Calculated properties

SiC (silicon carbide) (space group P6_3/mmc, #194) was studied in r2SCAN meta-GGA, where its calculated density equals 4.005 g/cc, its average nearest-neighbour interatomic distance equals 2.026 Å, its unit-cell edge length a equals 2.857 Å, its c equals 4.702 Å and its minimum nearest-neighbour distance for Si equals 2.026 Å. Experiment gives SiC (4H, P63mc) a density of 3.16 g/cm³.